First-principles data

Formula, Case, Method, Remark, Result
reaction Sc(Cp)* → Sc* + (Cp)* on Al/Sc-terminated Al3Sc(111), -, harmonic transition-state theory on rev-vdW-DF2, this method missed its lab check on barriers; a much lower path may exist; DFT didn't follow the whole path, "log10 of the forward rate coefficient in s⁻¹ at 200 °C -6.9; log10 of the forward rate coefficient in s⁻¹ at 300 °C -3.5; log10 of the forward rate coefficient in s⁻¹ at 400 °C -1.1; log10 k_b (s⁻¹ per site, unit coverages) at 300 °C 7.2"
an isolated pair of neutral S and Br atoms, "lowest electronic state found, the interaction energy over the bare nuclei's repulsion", scalar-relativistic r2SCAN, not checked against measurements, screening function of the repulsive pair potential at 0.2 Å 0.259; screening function of the repulsive pair potential at 0.25 Å 0.199; screening function of the repulsive pair potential at 0.3 Å 0.155; screening function of the repulsive pair potential at 0.35 Å 0.124; screening function of the repulsive pair potential at 0.4 Å 0.101; screening function of the repulsive pair potential at 0.45 Å 0.0844
initially bare (010) surface of α-MoO3 after O → 2 F exchange at 5.4 O sites per nm², 1.29 nm² cell, r2SCAN+rVV10, "a rebuilt layer, which a real surface needn't reach; the slab may be too thin", number of broken back bonds per cell 2
P at the Cu/TiN coincidence phase boundary with (111) planes facing each other and N-terminated TiN, "one solute atom per 0.66 nm², matched at 4:3 surface cells, rotated by 30°, TiN strained by -2.4% and -2.4%", r2SCAN, "not checked against measurements; an idealized interface, with no sites tried inside the TiN", free-surface segregation energy of a solute from a substitutional site in bulk Cu to the Cu fracture surface (negative if bound) -1.01 eV
"polar orthorhombic (Pca21) HfO2 with Y on 6.25% of the cation sites, compensating vacancies on 1.56% of the O sites and uncompensated vacancies on 1.56% of the O sites", "stress-free, one quasi-random Hf30Y2O62 cell, uniform polarization reversal with oxygen crossing the cation planes, through Pbcm", r2SCAN+rVV10, -, mean anion–cation relative displacement 0.712 Å; mean effective charge of an anion over its switching displacement -2.03 e
Si3H8* → SiH3SiH2SiH2* + H* on Si-precovered Ni/Si-terminated NiSi(111) (2.6 Si/nm²), 1.16 nm² cell, optB88-vdW//rev-vdW-DF2, the same calculation in rev-vdW-DF2 missed its lab check on clean surfaces' barriers, activation energy from the adsorbed reactant 0.55 eV; reverse reaction barrier with respect to separately adsorbed products 1.31 eV; transition-state energy relative to the gas-phase reactant -0.09 eV
the fcc Ir(111) / Ti-terminated C49 TiSi2(010) junction, "listed from the bottom up, matched at 12:6 surface cells, strained by up to 2.1%, each crystal's close-packed rows turned from the last one's by 14°", PBEsol, the same calculation in r2SCAN missed its lab check; an idealized interface, W_ad of the Ir/TiSi2 interface with Ir below 4.50 J/m2
isolated neutral Ni–Au atom pair, "lowest electronic state found, classical scattering by the repulsive part of the potential, Au striking Ni at rest, by laboratory energy", scalar-relativistic r2SCAN, not checked against measurements, nuclear stopping cross-section ε_n at an incident energy of 436 eV 681 eV Å²; nuclear stopping cross-section ε_n at an incident energy of 1307 eV 1320 eV Å²; nuclear stopping cross-section ε_n at an incident energy of 4356 eV 2510 eV Å²; nuclear stopping cross-section ε_n at an incident energy of 13068 eV 4240 eV Å²
gaseous B(OiPr)2, name: diisopropoxoboron, ωB97M-V without VV10//ωB97X-D3(BJ), not checked against measurements, isotropic static electronic polarizability 15.6 Å³
non-crystalline InGaZnO4 formed by cooling at 270 kelvin per picosecond, "O atom (neighbours Ga at 1.83 Å (which has 4 O), In at 2.10 Å (5 O), In at 2.30 Å (5 O)), defect-free, quenched sample 3", r2SCAN ΔSCF, not checked against measurements; a learned potential made the glass, core-electron binding energy shift ΔCEBE of O 1s from the O mean in the defect-free film -0.18 eV
the reaction SiHF3* → SiHF2* + F* on Si-terminated MnP-type RhSi(011) (axes b < a < c), -, harmonic transition-state theory on optB88-vdW//rev-vdW-DF2, "the same calculation in rev-vdW-DF2 missed its lab check on barriers; only an estimate, as no saddle converged", "log10 of the forward rate coefficient in s⁻¹ at 200 °C 11.4; log10 of the forward rate coefficient in s⁻¹ at 300 °C 11.3; log10 of the forward rate coefficient in s⁻¹ at 400 °C 11.3; log10 k_b (s⁻¹ per site, unit coverages) at 300 °C 3.8; base-10 logarithm of the reactive sticking coefficient at 300 °C -1.3"
H_i in a-In-Ga-Zn-O (In:Ga:Zn = 4:1:1), "charge -1, with H bonded to In at 1.82 Å, In at 2.12 Å, Zn at 2.24 Å, and 2.36 Å from the nearest O", r2SCAN, a learned potential made the glass; this method's wavenumbers just missed their lab check, frequency of the highest harmonic H mode 1598 cm⁻¹; Q_B(H) -0.47 e